First-principles data

Task: estimate the one-shot HSE06 on r2SCAN+rVV10 orbitals and geometries result for a free-standing (010) film of 6 cation layers cut from non-polar orthorhombic (Pbcn) ZrO2 (indexed on a 5.0 × 5.6 × 5.2 Å cell, with 2 H2O taken up on each face per 26 Å² cell) (remark: not checked against measurements).
Answer: energy of the crystal that it was cut from relative to the bulk monoclinic (P21/c) phase 108.6 meV per cation